DFT results

PBEsol run on Sc3Y2Ga2N7 (R3m) finished: mean electron effective mass = 0.33 electron masses
mBJ run on magnesium nitride (P-3m1), +1.5% equibiaxial strain in (11-20) finished: mean electron effective mass = 0.25 electron masses
HISS+SOC run on Cd3Hg2Se4Te (R3m) finished: mean electron effective mass = 0.06 electron masses
rVV10 run on Cl10H6Pb4Si4 (P-1), [100] axis strained by -3.6%, remaining dimensions unchanged finished: mean electron effective mass = 0.75 electron masses
LDA run on Mg3Pb2S4Se (R3m) finished: mean electron effective mass = 0.77 electron masses
r2SCAN+D3(BJ) run on C6H6N4O2 (P-1), -3% equibiaxial strain in (001) (remark: doubtful) finished: mean electron effective mass = 2.19 electron masses
vdW-DF run on ordered MgTe0.2Se0.8 (Immm), +1% equibiaxial strain in (100) (remark: doubtful) finished: mean electron effective mass = 0.29 electron masses
r2SCAN run on Be4CdS3Te2 (Imm2) finished: mean electron effective mass = 0.62 electron masses